DFT results

Hf1 Mo3 N4 in No. 164, ε_biax = -3% in the (0001) plane / optB88-vdW / N(E) within ~0.2 eV of E_F: 0.356 states/eV per atom
Cr1 Hg2 O4 in No. 139 / DFT (PBEsol) / N(E) within ~0.2 eV of E_F: 0.342 states/eV per atom / near-E_F spin polarization: 17.56 % / largest on-site spin moment: 0.790 Bohr magnetons
Al2 C2 Ta1 Zr3 in No. 156, +1.5% [0001] uniaxial strain / DFT (PBE) / N(E) within ~0.2 eV of E_F: 0.356 states/eV per atom / strain energy per atom: 2.104 meV per atom / stress along the uniaxial loading direction (positive for tension): 2.844 GPa
L12 Cu3Ag in No. 221 / DFT (LDA) / N(E) within ~0.2 eV of E_F: 0.281 states/eV per atom
TaNbC2 in Pmm2 / SCAN / N(E) within ~0.2 eV of E_F: 0.764 states/eV per atom / average electron speed at the Fermi level: 3.729 10⁵ m/s
Ga2 S2 Se1 in No. 164, pressurized to 1.5 GPa / DFT (r2SCAN) / N(E) within ~0.2 eV of E_F: 0.322 states/eV per atom
Ag2 Al1 Cu2 in No. 160 / DFT (LDA) (remark: doubtful: the k-mesh, or the interpolation on it, may be too coarse) / N(E) within ~0.2 eV of E_F: 0.273 states/eV per atom
Bi2 In5 P3 in No. 119 / DFT (r2SCAN) (remark: doubtful) / N(E) within ~0.2 eV of E_F: 0.019 states/eV per atom
As1 B1 In2 N2 in No. 44 / DFT (PBE) / N(E) within ~0.2 eV of E_F: 0.022 states/eV per atom
HfC in Fm-3m, on the lattice of NbC / DFT (PBE) / N(E) within ~0.2 eV of E_F: 0.137 states/eV per atom
Pb1 S2 Zn1 in No. 99, pressurized to 4 GPa / rev-vdW-DF2 (remark: doubtful) / N(E) within ~0.2 eV of E_F: 0.139 states/eV per atom
Cd1 Ni1 O2 in No. 166 / LDA (VWN) (remark: doubtful) / N(E) within ~0.2 eV of E_F: 0.192 states/eV per atom / near-E_F spin polarization: 24.12 %
ω-elemental tantalum in No. 191 / DFT (r2SCAN) (remark: doubtful: the average over energy may be far from the value at the Fermi level itself, and can even change the other way) / N(E) within ~0.2 eV of E_F: 0.986 states/eV per atom
C2 Ge2 Si3 Sn1 in No. 6 / DFT (PBE) / N(E) within ~0.2 eV of E_F: 0.052 states/eV per atom
1T-titanium(IV) telluride, +2.4% [1-100] uniaxial strain / PBE+SOC / N(E) within ~0.2 eV of E_F: 0.496 states/eV per atom / average electron speed at the Fermi level: 4.106 10⁵ m/s
B2 TaRu in No. 221 / DFT (PBEsol) / N(E) within ~0.2 eV of E_F: 1.493 states/eV per atom / average electron speed at the Fermi level: 3.483 10⁵ m/s